Calculated properties

Mg16Hf7NbO32 (C2/m) | r²SCAN | atomic volume: 12.7 Å³/atom